| Formula | Space group | Case | Theory | Remark | Result |
|---|---|---|---|---|---|
| Ti$_4$MoWSe$_2$Te$_{10}$ | Cm | -3% uniaxial strain along [010] | rVV10 | - | density of states within about 0.4 eV of the Fermi level 0.802 states/eV per atom; energy relative to the unstrained cell 5.109 meV/atom; uniaxial stress, positive in tension -2.116 GPa |
| Y$_3$Sc$_2$GaN$_6$ | Pmm2 | - | PBEsol | doubtful: the gap is so narrow that the bands may be inverted | mean electron mass 0.18 electron masses |
| BeGeN2 | I-42d | - | MS0 | - | mean electron mass 0.38 electron masses |
| rhombohedral Zn3TlFeO6 | No. 160 | - | PET-OMat-S (machine-learned potential) | - | lowest optical phonon at the zone centre (negative if imaginary) 45.49 cm⁻¹ |
| La$_3$Pt$_3$InGaSn | Pm | -1.5% biaxial strain in the (100) plane | r2SCAN | - | volume 23 Å³ per atom |
| BaNa$_2$GeSSe$_3$ | Cm | +1% biaxial strain in the (001) plane | LMBJ | - | mean electron mass 0.63 electron masses |
| KNa$_2$P | Pmmn | - | r2SCAN | - | energy of formation -0.4 eV per atom |
| ScMo$_2$AlIn$_3$ | Cmmm | Cmmm order with 25% unlike pairs | HSE06 | - | calculated band gap 0.0 eV |